DFT results

formula  symmetry  case  method  density of states within about 0.2 eV of the Fermi energy [states/eV per atom]
NbWGe2Si2  Cm, #8  biaxially strained by -1% in the (001) plane  r2SCAN  0.259